bare TiN(100), surface N atom (bonded to 5 Ti, and to Si of the adsorbate; 0.2 Å above the adsorbate-free surface's top heavy atom) beside the adsorbed product of the step SiH2(NHtBu)2 → SiH2(NHtBu)* + NHtBu*, coverage 0.86 per nm²; r2SCAN on r2SCAN+rVV10 geometries (remark: the program warned about the relaxation's electronic state; the product may have lower forms); Bader charge of N (ground state) -2.11 e; Bader charge of N (with the core hole, counting its charge) -1.68 e
hydroxylated α-Al2O3(0001), with 15.3 bridging OH per nm², N atom (in a molecule with no bond to the surface; bonded to 2 C and Si; one of 2 alike) of intact adsorbed SiH2(NEt2)2, coverage 0.73 per nm²; r2SCAN on r2SCAN+rVV10 geometries; Bader charge of N (ground state) -1.56 e; Bader charge of N (with the core hole, counting its charge) -1.34 e; adsorbate's gain of Bader electrons with the core hole (which overstates the charge transfer) 0.06